DFT results

amorphous InGaZnO$_{4}$ generated with a cooling rate of 3 K/ps, O atom (bonded to 2 In and 2 Zn; 2.63 Å from the defect) at an O vacancy (charge +2; the missing O was bonded to 1 In, 1 Ga and 1 Zn; nearest metals Zn at 2.2 Å, Ga at 2.5 Å, In at 2.7 Å, Ga at 3.2 Å and In at 3.4 Å) / DFT-r2SCAN (remark: not checked against measurements; a learned potential made the glass; without the cell's charged background, about 0.2 eV higher per unit of positive charge; with the core hole its sign may differ) / initial-state O 1s binding-energy shift (relative to its element's mean in the defect-free film): 0.57 eV / initial-state O 1s binding-energy shift (relative to the same atom without the defect): 0.60 eV